DFT results

* trigonal Zr3Co3NiSn3 (space group P3m1): r2SCAN density 8.18 g/cm³, energy above competing phases 18 meV/atom, cohesive energy 5.07 eV/atom, states at Fermi level 0.54 per eV per atom